Computed values

## Mg2CdZnO4 (P-4m2), -1% uniaxial strain along [001]
optPBE-vdW results
calculated smallest direct gap: 1.426 eV

## InBNP (P3m1), at 5 GPa
LAK results
calculated smallest direct gap: 0.466 eV